## metal–ferroelectric–metal stack (P4mm PbZr<sub>0.5</sub>Ti<sub>0.5</sub>O<sub>3</sub> (001) film, IrAl (001) electrodes with Ir termination, short-circuited), 17 cation planes thick, ending in PbO, ordered alloy, CsCl-type IrAl strained to fit the film, abrupt single-domain model, planes counted from the interface that the polarization points away from
r²SCAN+rVV10 results
remark: not checked against measurements; the electrode is strained by up to 5.7%
Fermi-level density of states of cation layer 13: 1.3e-05 per eV per cation
Fermi-level density of states of cation layer 14: 0.00059 per eV per cation
Fermi-level density of states of cation layer 15: 0.00076 per eV per cation
Fermi-level density of states of cation layer 16: 0.013 per eV per cation
Fermi-level density of states of cation layer 17: 0.044 per eV per cation